First-principles data

formula  symmetry  functional  formation energy referenced to the Amm2 phases of Cd₃ZnSTe₃ and Cd₃ZnSSe₃ [meV atom⁻¹]
Cd3ZnSTeSe2  Amm2  B3PW91  25.14